Crystal	Symmetry	Method	Remark	Net magnetic moment [μB per atom]
tetragonal Mn4GeAs	P4mm	r2SCAN meta-GGA	-	0.00
MnCrGeO6	Amm2	r2SCAN+U	the magnetic order is undecided	0.00
monoclinic Al2Mg2O5	P21	r2SCAN meta-GGA	-	0.00
rhombohedral AlFe4V2Si	R-3m	r2SCAN meta-GGA	-	0.00
rhombohedral CsGeBr3	R3m	DFT (PBE)	-	0.00
monoclinic LaSr2SbO6	P21/c	r2SCAN meta-GGA	-	0.00
rhombohedral Mo2Tl3F9	R3m	r2SCAN+U	-	0.00
rhombohedral Fe2S3	R-3c	r2SCAN meta-GGA	-	0.00
trigonal CaTl2S2	P-3m1	r2SCAN meta-GGA	-	0.00
tetragonal CuMnBaP2	P4/nmm	r2SCAN meta-GGA	-	0.00
monoclinic Al2YLaO6	P21/m	DFT (PBE)	-	0.00
trigonal Au2CaNaSb2	P3m1	r2SCAN+rVV10	-	0.00
rock-salt GdP	-	DFT (PBE)	-	3.50
GdPd4In3	Im-3m	r2SCAN meta-GGA	the magnetic order is undecided	0.91
hexagonal CrS	P63/mmc	r2SCAN meta-GGA	-	0.00
CsNaAu	P-3m1	r2SCAN+rVV10	-	0.00
hexagonal LuRbSe2	P63/mmc	r2SCAN meta-GGA	-	0.00
K5V4Mo7O31	Amm2	r2SCAN meta-GGA	the magnetic order is undecided	0.00
KTlCrCl4	P21	r2SCAN+rVV10	-	0.00
orthorhombic BiCuCs2	Cmcm	DFT (PBE)	-	0.00
tetragonal PbBaRaTeO6	I-4	HSE06 hybrid DFT	-	0.00
rhombohedral Zn4ON2	R3m	r2SCAN+rVV10	-	0.00
rutile SnO2	P42/mnm	DFT (PBE)	-	0.00
tetragonal Zn2CuNi	P4/mmm	r2SCAN meta-GGA	-	0.00
PbFeGaO4	C2	r2SCAN+U	-	0.00
tetragonal SnCs	P42/nmc	r2SCAN meta-GGA	-	0.00
monoclinic ZnCdCl4	P21/m	r2SCAN+rVV10	-	0.00
orthorhombic U3Si	Cmcm	DFT (PBE)	-	0.00
tetragonal SrNa4SI4	P4/nmm	r2SCAN meta-GGA	-	0.00
monoclinic TlAu2C3N3	Cm	r2SCAN meta-GGA	-	0.00
tetragonal PaB4H16	I-42m	r2SCAN+rVV10	the magnetic order is undecided	0.05
monoclinic Be2KCsO3	Cm	r2SCAN+rVV10	-	0.00